First-principles data

- the aqueous cleavage of the In-O bond of In(OH)2(H2O)-OIn(OH)2(H2O) (a cluster model of In2O3) by H2SO4, 3 further explicit waters, etchant at 1 mol/L, its parts already together, a path on which the metal first binds the new group: ωB97M-V/SMD//B3LYP-D4 (remark: this method missed its lab check; the change with temperature is unreliable; the metal has fewer neighbors than in many solids, so may react far more easily than its film; the metal may hold too few waters; ωB97M-V's barriers on metals are below measured ones; forms with a further bridge, which can be much lower, were left out) largest free energy barrier at 80 °C measured from the reactants or any preceding minimum 61.9 kJ mol⁻¹, log10 of the Eyring rate constant per bond (s⁻¹) at 80 °C and 1 M preassociated etchant 3.7, largest free energy barrier at 160 °C measured from the reactants or any preceding minimum 63.7 kJ mol⁻¹, log10 of the Eyring rate constant per bond (s⁻¹) at 160 °C and 1 M preassociated etchant 5.3
- the gas-phase dissociative ionization e⁻ + PO2(OH) → PO(OH)⁺ + O + 2 e⁻: ωB97M-V//ωB97X-D3(BJ) (remark: not checked against measurements) Eth (thermochemical, 0 K) 15.82 eV